Simulation summary

formula & symmetry & functional & shear modulus [GPa] & Young's modulus [GPa] \\
\hline
Mn2FeOsO6 & R3 & r2SCAN+U & 65 & 173 \\